Simulation summary

PBEsol ΔSCF on r2SCAN+rVV10 geometries run on amorphous SiO2 with 4.1 OH per nm², C atom (in a molecule with no bond to the surface; bonded to H, 2 C and Co; one of 5 alike) of intact adsorbed CoCp(CO)2, coverage 0.69 per nm² (remark: its lab check passed, but had no case like this; one small patch, and a learned potential made the glass; the surface is metastable, as it has a lower form) finished: C 1s core ionization energy (relative to the vacuum level of the surface with no adsorbate, calibrated using one experimental peak) = 290.37 eV
PBEsol ΔSCF on r2SCAN+rVV10 geometries run on surface-hydroxylated m-HfO2(-111) (2.3 OH_t and 2.3 OH_br per nm²), C atom (in C8H13HfO; bonded to H, 2 C and Hf; one of 4 alike) of the adsorbed product of the step O-H* + Hf(MeCp)2Me(OMe) → O-Hf(MeCp)Me(OMe)* + MeCpH, coverage 0.76 × 10¹⁴ cm⁻² (remark: its lab check passed, but had no case like this; the product may have lower forms) finished: C 1s core ionization energy (relative to the vacuum level of the surface with no adsorbate, calibrated using one experimental peak) = 289.62 eV
r2SCAN ΔSCF on r2SCAN+rVV10 geometries run on hydroxyl-terminated α-Al2O3(0001) at a bridging OH coverage of 15.3 nm⁻², C atom (bonded to 3 H and C; one of 3 alike) of intact adsorbed GaEt3, coverage 0.73 × 10¹⁴ cm⁻² (remark: its lab check passed, but had no case like this) finished: C 1s core ionization energy (relative to the vacuum level of the surface with no adsorbate, calibrated using one experimental peak) = 288.85 eV
RPBE ΔSCF on r2SCAN+rVV10 geometries run on bare Ru(0001) surface, C atom (in C12H10Mo; bonded to H, 2 C and Mo, and to Ru of the surface) of reacted Mo(C6H6)2 (split into C12H10Mo (on Ru) and 2 × H (on Ru)), coverage 0.99 × 10¹⁴ cm⁻² (remark: its lab check passed, but had no case like this; other products may be lower) finished: C 1s binding energy (referenced to the Fermi level, calibrated to one measured line) = 284.15 eV